Calculated properties

W₇Ta₆NaSb₂ [P4/mmm, no. 123] / r2SCAN meta-GGA / atomic volume: 18.2 A^3/atom
Zn₈Be₈Ge₁₅RuN₃₂ [P4̄, no. 81], (111) slab / r2SCAN meta-GGA (remark: may be polar) / surface energy: 2.36 J m⁻²
SnTa₁₂Se₃ [P4mm, no. 99] / r2SCAN+rVV10 / total magnetic moment per atom: 0.00 μB per atom
AgCa₄AsSe₂ [I4/mmm, no. 139] / G0W0 from r2SCAN (with r2SCAN's spin-orbit coupling added) / computed direct bandgap E_g,dir (G0W0 with SOC): 2.55 eV / computed energy difference between the lowest direct and fundamental quasiparticle gaps (G₀W₀ including spin–orbit coupling): 0.09 eV